DFT results

HISS predicts that C$_4$H$_{16}$Cl$_4$FeN$_2$ (No. 14) (0.5 GPa) has a maximum site-projected spin moment of 3.595 μB.